Computed values

| crystal | space group | theory | interband ε2 (3 eV) | interband ε2 (5 eV) |
|---|---|---|---|---|
| Ni3Cu | Pmm2 | DFT (r2SCAN) | 9.7 | 4.8 |